* Cu₂MgTiS₄ [P-42m, #111]: HSE06 computed least direct gap 2.68 eV